Calculations on InS (Pnnm, no. 58) (under biaxial strain of +3.6% in the (100) plane) with MACE-MPA-0 (machine-learned potential) (remark: doubtful: it relaxed to a cell whose proportions differ from the given one's by over 8%) yield a strain energy of 13.55 meV/atom and an avg. in-plane stress (+ = tension) of 2.567 GPa.
Calculations on rutile GeO<sub>2</sub> (-3.6% uniaxial deformation along [001]) with DFT (PBEsol) yield a strain energy of 17.67 meV/atom and a uniaxial normal stress (compression negative) of -16.92 GPa.